Calculated properties

Within optB88-vdW, SnPbSi2Ge4 (space group I-4) (remark: doubtful: it includes the strain energy of another functional's geometry) is found to have an alloy formation enthalpy from the I-42m parent compounds SnSi3Ge4 and SnPb3Ge4 of 12.52 meV atom⁻¹.